{"formula": "copper (Cu)", "sg": "Fm-3m, no. 225", "case": "Bi solute atom at the (111) surface, (332) vicinal, no reconstruction, step B (close-packed, triangular microfacet), 11.7 Å terraces, 1 Bi/7.6 Å of step", "xc": "r2SCAN+rVV10 on rescaled PBEsol geometries", "remark": "this method missed its lab check; sensitive to the k-mesh", "energetic preference for the best step site over the best terrace site (positive for accumulation at steps) [eV]": 0.50, "change in step energy per unit length on moving Bi from the terrace to the step [meV/Å]": -65, "log₁₀ of the step/terrace Boltzmann population ratio per site at 25 °C (lowest-energy site of each, dilute limit)": 8.4, "log₁₀ of the step/terrace Boltzmann population ratio per site at 200 °C (lowest-energy site of each, dilute limit)": 5.3, "log₁₀ of the step/terrace Boltzmann population ratio per site at 400 °C (lowest-energy site of each, dilute limit)": 3.7}